Simulation summary

At the r²SCAN+rVV10 level, the Ag(100)–MoSSe monolayer (Se side down) interface shows a change of vacuum level on adding the sheet of 0.778 eV.
At the r²SCAN+rVV10 level, the Cu(110)–MoSe2 monolayer interface shows a change of vacuum level on adding the sheet of -0.093 eV.
At the r²SCAN+rVV10 level, the VS2–BiOI monolayer interface shows a change of vacuum level on adding the sheet of -0.190 eV.
At the r²SCAN+rVV10 level, the Ag(100)–WSSe monolayer (Se side down) interface shows a change of vacuum level on adding the sheet of 0.516 eV.
According to r²SCAN+rVV10, the 1T-TaS2–BiOCl monolayer interface has a change of vacuum level on adding the sheet of -0.022 eV.
According to r²SCAN+rVV10, the Ag(100)–WSSe monolayer (S side down) interface has a change of vacuum level on adding the sheet of -0.484 eV.
At the r²SCAN+rVV10 level, the Al(110)–GaTe monolayer interface shows a change of vacuum level on adding the sheet of 0.036 eV.
According to r²SCAN+rVV10, the 1T-TaS2–PdSe2 monolayer interface has a change of vacuum level on adding the sheet of -0.100 eV.
At the r²SCAN+rVV10 level, the AuAl2(111)–PtSe2 monolayer interface shows a change of vacuum level on adding the sheet of 0.514 eV.
According to r²SCAN+rVV10, the Ga(010)–WS2 monolayer interface has a change of vacuum level on adding the sheet of -0.009 eV.
According to r²SCAN+rVV10, the Tl(0001)–Sb2Te3 monolayer interface has a change of vacuum level on adding the sheet of 0.597 eV.
According to r²SCAN+rVV10, the Ag(100)–GaTe monolayer interface has a change of vacuum level on adding the sheet of -0.266 eV.